{"compound": "amorphous SiO2 with 1.4 free OH per nm²", "system": "one impact of a neutral 25 eV Kr atom, incident along the normal, aimed at a point 0.1 Å from the highest Si atom, on a line that passes 1.28 Å from O at the top and 1.96 Å from H 0.1 Å above the top, slab at 0 K, depths below the host's highest atom, negative above it", "method": "r2SCAN molecular dynamics", "remark": "the total energy wasn't well conserved; one trajectory, not a mean; a learned potential made the glass", "slab KE at t = 121.3 fs [eV]": 10.61, "slab KE at t = 161.8 fs [eV]": 8.99, "slab KE at t = 203.2 fs [eV]": 8.18, "slab KE at t = 284 fs [eV]": 8.15, "slab KE at t = 324.5 fs [eV]": 7.97, "slab KE at t = 365 fs [eV]": 6.85}
{"compound": "INT1 on the aqueous pathway for NH2O⁻ scission of the Si–Si bond of the silicon model cluster SiH2(OH)–SiH3", "system": "3 further explicit waters, etchant at 1 mol/L, associative path; at this point: adduct", "method": "ωB97M-V/SMD//B3LYP-D4", "Wiberg index of the scissile Si–Si bond to the leaving group": 0.93, "partial charge on the central Si from IAO population analysis [e]": 0.89, "IAO partial charge of the leaving silicon atom [e]": 0.27}
{"compound": "amorphous In-Ga-Zn oxide (In:Ga:Zn = 1:1:4)", "system": "Zn atom (bonded to 4 O; 3.31 Å from the defect) at an O vacancy holding one H (charge -1; as H on metal; the missing O was bonded to 1 In and 2 Zn; nearest metals Zn at 1.6 Å, Zn at 1.8 Å, In at 1.8 Å, Zn at 2.8 Å and In at 2.9 Å)", "method": "HSE06 on r2SCAN geometries", "remark": "such values missed their lab check; a learned potential made the glass; metals trap two of the electrons, and in HSE06 such forms are almost never as stable as charge +1", "C_Q (e²qQ/h) of ⁶⁷Zn [MHz]": -24.5}
{"compound": "Bi atom occupying an Ti site in amorphous Ti38B25N37", "system": "averaged over the different sites", "method": "PBEsol on r2SCAN geometries", "remark": "not checked against measurements; a learned potential made the glass; some hops differ from the host atom's; only 2 sites gave a value; sites were chosen for an easy hop of the host's atom", "binding energy with an adjacent titanium vacancy, positive when binding is favorable [eV]": 0.60, "activation energy offset from titanium self-diffusion by vacancy hopping (migration energy difference minus vacancy binding energy) [eV]": -1.35}
{"compound": "Si(100)-2×1 surface saturated with H–Si–Si–NH2 dimers, all oriented the same way within a row", "system": "Si atom (in ClH2Si; bonded to 2 H and Cl, and to N of the surface) of the adsorbed product of the step N-H* + SiH2Cl2 → N-SiH2Cl* + HCl, areal coverage of 0.85 per square nanometer", "method": "r2SCAN+rVV10", "remark": "the product may have lower forms", "length of the Si–H bond [Å]": 1.48, "length of the Si–Cl bond [Å]": 2.08, "Si(adsorbate)-N(surface) bond distance [Å]": 1.69, "height above the topmost non-hydrogen atom of the adsorbate-free surface [Å]": 0.9}
{"compound": "GaN(10-10), with one NH2 on each top Ga and one H on each top N", "system": "band of the antisymmetric Hf-Cl stretch of Cl bonded to Hf (mixed with the skeletal bend at Ga bonded to four N; one mode per cell) at the reacting site after the step N-H* + HfCl4 → N-HfCl3* + HCl, 1.0 nm² cell", "method": "r2SCAN+rVV10", "remark": "the product may have lower forms", "average length of the stretching bonds [Å]": 2.447, "k∥ (Cartesian, interatomic, along the bond) [eV/Å²]": 7.3}
{"compound": "amorphous In-Ga mixed oxide with a molar In-to-Ga ratio of 1:5", "system": "O atom (bonded to 3 Ga; 3.05 Å from the defect) at interstitial H (charge -1; as H on metal; nearest metals Ga at 1.5 Å, Ga at 2.3 Å, Ga at 2.9 Å, Ga at 3.3 Å and In at 3.4 Å)", "method": "r2SCAN", "remark": "such values missed their lab check; a learned potential made the glass; usually not the lowest form at this charge", "C_Q(¹⁷O) [MHz]": 4.55, "η (EFG)": 0.53}
{"compound": "Nd-substituted polar orthorhombic ZrO2 with Nd on 6.25% of cation sites and 1.56% of the O sites vacant to compensate it", "system": "(001) thin film, in-plane biaxial strain 0%, one Zr30Nd2O63 quasirandom supercell, homogeneous ferroelectric switching along the Pbcm path in which O²⁻ penetrates the cation planes", "method": "r2SCAN+rVV10", "remark": "4f levels left out", "average volume per cation in the transition-state structure [Å³]": 33.76, "calculated VBM–CBM gap (at the transition state) [eV]": 3.75}